First-principles data

With r²SCAN+rVV10, we obtain for α-quartz SiO2(10-10) with 7.6 vicinal silanols per nm², after replacing 5.3 OH per nm² by Cl (1.31 nm² cell) (remark: from a provisional projection) a mean Cl-Si ICOHP (added Cl bonded to 1 Si) of -8.14 eV and a mean Cl-Si bond order ICOBI (added Cl bonded to 1 Si) of 0.90.
Calculations on Si0.5Ge0.5(100)-p(2×2) buckled dimers + 8.2 Cl/nm² (adsorbed on the bare surface) (1.23 nm² cell) with r²SCAN+rVV10 (remark: a rebuilt layer, which a real surface needn't reach; from a provisional projection; one random arrangement of the alloy) yield a mean Cl-Si ICOHP (added Cl bonded to 1 Si) of -7.10 eV and a mean Cl-Si bond order ICOBI (added Cl bonded to 1 Si) of 0.89.